Simulation summary

We ran r2SCAN on Ag$_2$AlF$_6$ [P2$_1$/c, monoclinic] and found that its transport spin polarization is -100 %.